Computed values

[HSE06@PBE] Cs2NaBr3 (P-3m1): calculated band gap = 5.21 eV
[GW (G0W0@PBE)] ordered Sn₀.₅Si₀.₅O₂ (Pmn2₁): calculated band gap = 3.99 eV
[DFT (PBE)] Ti₄MoAl₃ (Cm), -2% biaxial strain in the (100) plane: calculated band gap = 0.00 eV
[HSE06 hybrid DFT] cubic hafnium oxide, at 8 GPa: calculated band gap = 5.52 eV; vs measured: HfO2 (phase not stated) at ambient pressure: band gap 5.8 eV (approximate)
[DFT (PBE)] Mg₅Cd₂O₇ (I4/mmm), -1.5% biaxial strain in the (001) plane: calculated band gap = 1.08 eV
[HSE06@PBE] cubic perovskite potassium niobate, +2% biaxial strain in the (001) plane: calculated band gap = 3.31 eV
[DFT (PBE)] PdNiSi₂ (Pmn2₁), -2% biaxial strain in the (100) plane: calculated band gap = 0.00 eV
[vdW-DF2] WMo₂S₆ (Cm), +3% biaxial strain in the (001) plane: calculated band gap = 0.38 eV